regular Sn-Al bond with added 2 H near the interface of amorphous Al2O3 on SnO(001), z = 0.7 Å into SnO, with z = 0 at interface 1
functional: TASK
remark: one site in one model; one charge is only metastable; the passivant doesn't stay bonded at the defect; the defect moves or rebonds away from this site; the same calculation in HSE06 missed its lab check
transition level above valence band of SnO (+2/0): 0.82 eV